Calculated properties

| compound | symmetry | system | functional | r.m.s. atomic displacement √⟨u²⟩ relative to the lattice sites [Å] | maximum principal strain relative to the perfect crystal at equal volume, in any cell, ±2 percentage points [%] |
|---|---|---|---|---|---|
| Al | Fm-3m | randomly placed Ti atoms on Al sites, 12.0 per 100 lattice sites | PBEsol | 0.07 | 0.7 |
| W (tungsten) | No. 229 | Zn randomly substituted for W, 3.0 per 100 lattice sites | PBEsol | 0.02 | 0.1 |
| NiSi2 (nickel disilicide) | No. 225 | W randomly substituted for Ni, 5.8 per 100 lattice sites, or 17% of the Ni sites | PBEsol | 0.21 | 1.3 |